Calculated properties

troilite iron(II) sulfide by r²SCAN -> formation enthalpy -0.51 eV atom⁻¹; vs expt.: formation enthalpy = -100 kJ/mol, or -0.5182 eV/atom (α, 298 K)
Zr4Sc2O8Se2S (space group P63/mmc) by r2SCAN+rVV10 -> mass density 5.35 g/cm³, ΔE vs. competing phases 46 meV atom⁻¹, E_coh 6.99 eV atom⁻¹
FeV(BO3)2 (space group R-3), transition: Curie by HSE06 fit to orders, Monte Carlo -> Curie temperature from HSE06 energy mapping 148 K
ReHfBa2N5 (space group Imma) by r²SCAN -> average volume per atom 16.9 Å³ per atom
Zn3Cu2O4 (space group P-3m1) by r²SCAN -> mass density 7.18 g/cm³, ΔE vs. competing phases 164 meV atom⁻¹, E_coh 3.72 eV atom⁻¹, density of states at the Fermi energy 0.33 per eV per atom
NiHfSe4 (space group P2/m) by r2SCAN+rVV10 -> mass density 7.10 g/cm³, ΔE vs. competing phases 79 meV atom⁻¹, E_coh 4.60 eV atom⁻¹, density of states at the Fermi energy 0.18 per eV per atom
IrMnBaO6 (space group P-31c) by r²SCAN -> mass density 6.16 g/cm³, E_coh 5.06 eV atom⁻¹
NiFe3Y6 (space group Amm2) by r²SCAN -> mass density 5.35 g/cm³, ΔE vs. competing phases 149 meV atom⁻¹, E_coh 4.28 eV atom⁻¹, density of states at the Fermi energy 0.91 per eV per atom
CuBiBaF7 (space group P21/c) by r²SCAN -> theoretical smallest direct gap 1.49 eV
IrIn2O6 (space group P42/mnm) by r²SCAN (remark: not an altermagnet) -> current spin polarization along the optimal direction 0.00 %, maximal altermagnetic spin-splitting energy 0.00 eV, mean altermagnetic spin-splitting energy ⟨ΔE⟩ 0.000 eV
ScMgNH2 (space group P3m1) by r²SCAN -> rigidity modulus 77 GPa, modulus of elasticity in tension 189 GPa
MgTe (space group Fm-3m) by r2SCAN+rVV10 -> rigidity modulus 35.3 GPa, modulus of elasticity in tension 86.3 GPa
SnTl4S4 (space group P2/m) by G₀W₀@r2SCAN (with r2SCAN's spin-orbit coupling added) -> theoretical minimum direct band gap (G0W0+SOC) 1.73 eV, smallest vertical gap minus band gap by single-shot GW including spin-orbit effects 0.40 eV
CuRhBaGe2 (space group I-4m2) by r2SCAN+rVV10 -> formation enthalpy -0.51 eV atom⁻¹
FeNi2SbO6 (space group R3) by PBE0 -> maximum magnetic moment on an individual atom 4.00 μB, net magnetization 0.56 T, FM stabilisation energy against the most favourable competing order -36 meV per magnetic atom
BaRuI6 (space group P-1) by r²SCAN -> average volume per atom 48.0 Å³ per atom
GaTiMn2 (space group Fm-3m) by r²SCAN -> net spin moment 1.20 Bohr magnetons per atom
calcium carbonate (space group C2/c) by an optimally tuned hybrid (PBE-based) -> excess of the minimum direct energy gap over E_g as predicted by the optimally tuned hybrid 0.11 eV, optimally tuned short-range exact-exchange fraction 34.6 %, quadratic spread of the Wannier function used to tune the functional 1.58 Å²
Al3Fe4 (space group I4/mmm) by r²SCAN -> compression modulus 141 GPa
ReMnGe2 (space group P21) by r²SCAN -> theoretical energy band gap 0.00 eV
Ca5P3 (space group Cmcm), (010) surface by r2SCAN+rVV10 -> surface energy γ 0.57 J/m2
VAu5O4 (space group C2/c) by r2SCAN+U -> formation enthalpy -0.80 eV atom⁻¹
Co7Ni (space group Fm-3m) by r²SCAN -> average volume per atom 10.8 Å³ per atom
CmNi (space group Cmcm) by r²SCAN -> maximum magnetic moment on an individual atom 6.80 μB, net magnetization 0.00 T, modulus of the electron spin polarization P(E_F) 0.00 %, FM stabilisation energy against the most favourable competing order -27 meV per magnetic atom